DFT results

Compound; Symmetry; Case; Theory; Remark; Result
orthorhombic Ta₂AsP; Imm2; +1.5% strain applied along the [010] axis; MACE-MPA-0 (machine-learned potential); -; lowest optical-branch frequency at the BZ center (negative for an imaginary mode) 103.1 cm-1
hexagonal HfMoN₂; P6̄; -; PBE; -; V/N 12 Å³ per atom
wurtzite MgTe; P63mc; +3% uniaxial strain along [1-100]; LDA (VWN); -; electron band mass 0.16 m_e
Hf₄S₃Te₃Se₂; -; sheet, in-plane strain: -2%, biaxial; WC; doubtful; E_vac − E_F 5.1 eV
monoclinic Ga₅AlP₃As₃; Pm; (010)-plane biaxial strain: +1.2%; PBE; -; "energy relative to the unstrained structure 2.737 meV/atom; mean in-plane stress (negative in compression) 1.769 GPa"
orthorhombic K₂NaAlAs₂; Ibam; -; PBE; -; "G_Hill 14.41 GPa; E_Hill 35.40 GPa; Voigt-Reuss-Hill Poisson ratio ν_VRH 0.228; polycrystalline longitudinal sound velocity 3.856 km/s; speed of sound (shear waves, polycrystal) 2.288 km/s"
NbMoS4; P-6m2; +4.5% biaxial strain in the (0001) plane; PBE; -; density of states within about 0.2 eV of the Fermi energy 0.490 states/eV per atom
monoclinic Ti₂ZrMoSi₄; Pm; -; RPBE; -; density of states within about 0.2 eV of the Fermi energy 0.563 states/eV per atom
rhombohedral Sc₃YGaN₅; R3m; -; RPBE; -; electron band mass 0.30 m_e
monoclinic Pb₂SiN₄; Cc; -; PBE; -; V/N 14 Å³ per atom
GaAsP₂; -; sheet, uniaxial strain ε_xx = +1.5%, x ∥ shortest lattice vector; PBE; -; "lattice constant a 3.750 angstrom; length of lattice vector b 21.25 angstrom; mean NN distance 2.348 angstrom; thickness d from the bottommost to the topmost atom 5.218 angstrom; minimum first-shell distance around P 2.306 angstrom; longest P bond length in the first coordination shell 2.450 angstrom"
monoclinic MnGeSb₂TeSe₄; Cm; -; PBE; -; V/N 27 Å³ per atom